Computed values

PBE0-D3(BJ)//ωB97X-D3(BJ) predicts that dissociative ionization of gas-phase RuHCl by electron impact to give RuH⁺ + Cl + 2e⁻ (remark: not checked against measurements; a ground state's spin is unsure) has a thermochemical threshold energy at 0 K of 11.76 eV.

PBE0-D3(BJ)//ωB97X-D3(BJ) predicts that the gas-phase dissociative ionization e⁻ + Mo(O)EtCl → Mo(O)Et + Cl⁺ + 2 e⁻ (remark: not checked against measurements; a ground state's spin is unsure) has a thermochemical threshold energy at 0 K of 17.49 eV.